orthorhombic PtCo2Si6 (Immm)
functional: SevenNet-l3i5 (machine-learned potential)
formation energy per atom: -0.48 eV per atom